First-principles data

Crystal, Symmetry, Case, Theory, Remark, ω_max(Γ) [cm-1]
Ag2Al2STeSe2, C2, +0.5% biaxial strain in the (001) plane, DFT-r2SCAN, without LO-TO splitting, 408
L12 Ni3Ge, -, "ε = +1.6% along [111], all other strain components zero", PET-OMat-S (machine-learned potential), without LO-TO splitting, 282
Ti2Zn2Sn, #65, -, HSE03, without LO-TO splitting, 277
dehydroxylated pyrophyllite (Al2Si4O11), -, "ε = +1.5% along [010], all other strain components zero", rVV10, without LO-TO splitting, 1066
TaNiSi, F-43m, at 10 GPa, DFT-PBEsol, without LO-TO splitting, 337
MgYScPt2, #119, -, DFT-HSE06, without LO-TO splitting, 346
BaMgBiF, #129, +2% biaxial strain parallel to (001), DFT-r2SCAN, without LO-TO splitting, 263
Nb2Mo4IrGa, #6, -, PET-OMAD-S (machine-learned potential), without LO-TO splitting, 279
Sn3Se4Te2, #156, -, r2SCAN+D3(BJ), without LO-TO splitting, 243
SNF, P-421c, at 4 GPa, PET-MAD-S 1.6+D3(BJ) (machine-learned potential), without LO-TO splitting, 1170
distrontium cuprate, #71, -, DFT-PBEsol, without LO-TO splitting, 524
BaTeF6, #225, -, DFT-PBEsol, without LO-TO splitting, 545
CaLuNi2As2, P-3m1, -, DFT-PBEsol, without LO-TO splitting, 287
La2YSnN, #123, -, DFT-PBEsol, without LO-TO splitting, 365
PdLiIn2, #225, -, MACE-MPA-0 (machine-learned potential), without LO-TO splitting, 287
platinum monogermanide, #198, -, DFT-r2SCAN, without LO-TO splitting, 184